First-principles data

DFT (r2SCAN) gives an O atom (bonded to 2 Ga and 1 Zn; 3.31 Å from the defect) at an O vacancy (charge +2; the missing O was bonded to 1 Ga and 3 Zn; nearest metals Zn at 2.2 Å, Zn at 2.4 Å, Ga at 2.7 Å, Zn at 2.9 Å and In at 3.5 Å) in amorphous mixed oxide of indium, gallium and zinc in the atomic proportions 1:2:1 (remark: not checked against measurements; a learned potential made the glass; without the cell's charged background, about 0.2 eV higher per unit of positive charge; with the core hole its sign may differ) an O 1s binding energy shift in the initial-state approximation, relative to the O mean in the pristine film of 0.10 eV and an initial-state oxygen 1s core-electron binding energy minus that of the same atom without the defect of 0.10 eV. DFT (r2SCAN) predicts that an O atom (bonded to 3 In and 1 Ga; 3.51 Å from the defect) at interstitial H (charge +1; as a hydroxyl; nearest metals Ga at 2.4 Å, In at 2.6 Å, Zn at 2.6 Å, Ga at 2.8 Å and In at 3.1 Å) in amorphous mixed oxide of indium, gallium and zinc in the atomic proportions 3:2:1 (remark: not checked against measurements; a learned potential made the glass; without the cell's charged background, about 0.2 eV higher per unit of positive charge; with the core hole its sign may differ) has an O 1s binding energy shift in the initial-state approximation, relative to the O mean in the pristine film of 0.47 eV and an initial-state oxygen 1s core-electron binding energy minus that of the same atom without the defect of 0.15 eV. transition-state theory on RPBE gives a Cl adatom on Co(0001) (remark: the same calculation in r2SCAN+rVV10 missed its lab check on barriers) a surface-diffusion hop rate per path, lowest-barrier direction, 25 °C of 1.1e+10 s⁻¹, a surface-diffusion hop rate per path, lowest-barrier direction, 100 °C of 3.3e+10 s⁻¹ and a surface-diffusion hop rate per path, lowest-barrier direction, 250 °C of 1.2e+11 s⁻¹. transition-state theory on optB88-vdW//r2SCAN+rVV10 gives MoO2Br2 adsorbed on a full inhibitor layer of acetylacetone (enol) (bound by Hacac + NH2* → C5H7O2* + NH3; 3.4 per nm²) on amorphous Si$_{3}$N$_{4}$ with 4.3 NH$_{2}$ and 4.3 NH per 100 Å² of surface (1.16 nm² cell, gas at 10 Pa) (remark: not checked against measurements; one patch of a glass that a learned potential made; the slab has a lower form; with estimated vibrations) a log10 of the equilibrium site occupancy (fraction of sites) by the intact molecule at 400 °C, neglecting reactions of -6.0. HSE06 on r2SCAN geometries gives an O atom (bonded to 3 In and 1 Zn at 2.03 to 2.22 Å) in amorphous ternary oxide containing indium and zinc in a mole ratio of 5 to 1 (defect-free, quenched sample 1) (remark: such values missed their lab check; a learned potential made the glass) an oxygen-17 quadrupolar coupling C_Q of 1.55 MHz. ωB97M-V without VV10//ωB97X-D3(BJ) gives gaseous CHClI (name: chloroiodomethyl radical) an electric dipole moment of 0.72 D. RPBE//rev-vdW-DF2 predicts that SiCl$_{2}$SiCl$_{3}$(a) → SiCl$_{3}$(a) + SiCl$_{2}$(a) at the Si-terminated TaSi$_{2}$(10$\bar{1}$2) surface has a forward activation barrier from the adsorbed reactant of 0.82 eV. LAK on r2SCAN geometries gives an O atom (bonded to 3 In and 1 Zn; 3.71 Å from the defect) at an O vacancy (charge 0; the missing O was bonded to 3 In and 1 Ga; nearest metals In at 2.2 Å, Ga at 2.2 Å, In at 2.4 Å, In at 2.8 Å and In at 3.0 Å) in underdense amorphous InGaZnO$_{4}$ of density 5.53 g/cm³ (remark: such values missed their lab check; a learned potential made the glass) an oxygen-17 quadrupolar coupling C_Q of -1.46 MHz. rev-vdW-DF2 on r2SCAN+rVV10 geometries predicts that the reaction Si-CH3 + H2O → Si-OH + CH4 of one molecule with one Si-CH3 bond in amorphous hydrogenated silicon carbide (a-SiC:H) containing 42 at.% hydrogen (Si$_{40}$C$_{44}$H$_{60}$ model) (at one 1.89 Å bond picked as typical, with the attacked Si bonded to 4 C, and the leaving C to 3 H and 1 Si at angles of 104°, 109° and 122° to the bond) (remark: not checked against measurements; the glass is a bond-switching model) has a pre-reactive complex energy relative to the separated reactants (free molecule and empty glass) of -0.36 eV. r2SCAN+rVV10 predicts that AlMe2Cl adsorbed on 4H-SiC(0001), with one H on each top Si atom (coverage 1.02 per nm², intact) (remark: not checked against measurements; counts from the monomer, though the vapour can be largely dimers) has an E$_{ads}$ (negative for stable adsorption) of -0.38 eV. hybrid DFT (HSE06) predicts that vanadium (V, which isn't a vacancy) on Hf's site in monoclinic HfO2 (P21/c) (net spin 1 μB at charge +2 and 0 μB at charge +1) (remark: the same atoms are lower as another defect; the host also self-traps holes; such energies were too low in their lab check) has an optical ionization energy (vertical) for hole detrapping from charge +2 of 1.60 eV. HSE06 + Boltzmann transport with a constant mean free path gives cubic Na$_{2}$CdPb (#216) (r2SCAN structure) (remark: the same calculation in r2SCAN missed its lab check) an initial slope dρ_H/dB of the ordinary Hall resistivity at 295 K (negative if electron-like) of -23.4 ×10⁻¹⁰ m³/C. harmonic transition-state theory on optB88-vdW//rev-vdW-DF2 gives *AlH$_{2}$I → *AlH$_{2}$ + *I on Al$_{3}$Ta(110) (Al-terminated) (remark: the same calculation in rev-vdW-DF2 missed its lab check on barriers) a base-10 logarithm of the forward reaction rate constant in s⁻¹ at 200 °C of 7.8, a base-10 logarithm of the forward reaction rate constant in s⁻¹ at 300 °C of 8.8, a base-10 logarithm of the forward reaction rate constant in s⁻¹ at 400 °C of 9.4, a log₁₀(k_−1/s⁻¹), reverse step, per site with θ = 1 for each reacting adsorbate, T = 300 °C of 11.6 and a log10 of the reaction probability per gas-surface collision at 300 °C of 0.0. rev-vdW-DF2 with HSE06 band edges predicts that Hf on Pb's site in Pb2ZrTiO6 (R3m) (on the 3a site with 9 O neighbours at a mean 2.77 Å, with the pure elements as reservoirs) (remark: a lower state may be missing; not checked against measurements) has a ΔH$_{f}$ (E$_{F}$ = E$_{VBM}$ + E$_{g}$/2) of -4.31 eV and a stable charge state q at midgap E$_{F}$ of 2 e. DFT (PBEsol) predicts that Sr and Hf co-doped wurtzite GaN (4.17% and 4.17% of cation sites, respectively) (stress-free, one quasi-random Ga44Sr2Hf2N48 cell, single domain) (remark: not checked against measurements) has a stiffness tensor element c$_{11}$ of 304 GPa, a stiffness tensor element c$_{12}$ of 127 GPa, a stiffness tensor element c$_{13}$ of 100 GPa, a stiffness tensor element c$_{33}$ of 320 GPa and a stiffness tensor element c$_{44}$ of 80 GPa. rev-vdW-DF2//r2SCAN+rVV10 gives the etch step (*Si)(*SiH)SiH2 + H(g) → (*Si)SiH3 + *SiH• (H• breaking the Si-Si chain bond; once the site has reacted with 1 H2) on Si(110) with a single hydrogen atom chemisorbed on each first-layer silicon atom (1.25 nm² cell) (remark: not checked against measurements; other bonds change too) a reaction energy from separated reactants to product of -0.46 eV. ωB97M-V/SMD//B3LYP-D4 with 12 explicit outer waters gives the reaction of [Cr(HO$_{2}$)(H$_{2}$O)$_{5}$]²⁺ with HO$_{2}$⁻ in water to give [Cr(HO$_{2}$)$_{2}$(H$_{2}$O)$_{4}$]⁺ and H$_{2}$O (ligand, in any protonation state: peroxide) (remark: this method missed its lab check; the method's mean absolute error on like measurements is 1.8 log units) a log10 of the stability constant at 25 °C of 6.7 and a standard Gibbs energy of reaction (Δ$_{r}$G°) at 25 °C of -38.4 kJ mol⁻¹. DD-RSH-CAM gives Ta replacing Zr in monoclinic ordered Hf$_{0.5}$Zr$_{0.5}$O$_{2}$ (#4) (an ordered alloy) a minimum Ta–O interatomic distance in charge state +1 of 1.91 Å, a Ta dopant offset from the lattice site at q = +1 of 0.02 Å, a minimum Ta–O interatomic distance in charge state 0 of 2.04 Å, a Ta dopant offset from the lattice site at q = 0 of 0.03 Å, a minimum Ta–O interatomic distance in charge state -1 of 2.11 Å and a Ta dopant offset from the lattice site at q = -1 of 0.05 Å. HSEsol predicts that Co replacing Mg in periclase (MgO) (in its lowest form at each charge) (remark: not checked against measurements) has a (0/1-) defect level above the top of the valence band of 5.08 eV, a rate of change with pressure of E$_{T}$ − E$_{V}$ for the (0/-1) level of 16 meV/GPa and a linear pressure coefficient of E$_{CBM}$ − ε(0/-1) of 47 meV/GPa. PBE0-D3(BJ)/SMD//B3LYP-D4 predicts that the aqueous cleavage of the Si-Ge bond of SiH-Ge at a corner of a ten-atom cage cut from silicon and capped with H, as on a (111) face, with Si elsewhere (a cluster model of SiGe) by OH⁻ (3 further explicit waters, etchant at 1 mol/L, an alternative to the lowest path found, associative path) (remark: this method missed its lab check; rough, as a constrained structure stands in for a saddle; ωB97M-V's barriers for Ge and SiGe are far above those from measured etch rates) has a free energy of activation ΔG$_{act}$ (25 °C, max. rise from reactants or any prior minimum) of 58.2 kJ mol⁻¹. LAK on r2SCAN geometries predicts that an O atom (bonded to 4 In; 2.62 Å from the defect) at an O vacancy holding two H (charge 0; as two H on metals; the missing O was bonded to 3 In; nearest metals In at 1.9 Å, In at 2.1 Å, In at 2.1 Å, In at 3.7 Å and In at 3.7 Å) in amorphous ternary oxide containing indium and gallium in a mole ratio of 3 to 1 (remark: such values missed their lab check; a learned potential made the glass) has an oxygen-17 quadrupolar coupling C_Q of -2.46 MHz. PBE0-D3(BJ)//ωB97X-D3(BJ) gives the gas-phase ion-pair formation e⁻ + Al(allyl)Me2 → AlMe2⁺ + allyl⁻ + e⁻ (remark: not checked against measurements) a minimum energy thermochemically required for the reaction at 0 K of 8.59 eV. LC-ωPBE-D3(BJ)/SMD//B3LYP-D4 with no outer waters gives [IrCl2(H2O)4]⁺ + Cl⁻ ⇌ [IrCl3(H2O)3] + H2O in water (remark: the same calculation in ωB97M-V/SMD missed its lab check; the method's mean absolute error on like measurements is 8.8 log units) a log10 of the stability constant at 25 °C of 12.5. transition-state theory on rev-vdW-DF2//r2SCAN+rVV10 predicts that MoO2Cl2 adsorbed on a full inhibitor layer of ethanol (bound by EtOH + OH* → C2H5O* + H2O; 4.7 per nm²) on amorphous Ta$_{2}$O$_{5}$ with 4.7 OH per 100 Å² of surface (1.27 nm² cell) (remark: not checked against measurements; one patch of a glass that a learned potential made; the slab has a lower form; with estimated vibrations) has a log10 k$_{des}$ (k$_{des}$ in s⁻¹) for desorption of the intact molecule at 250 °C of 12.6.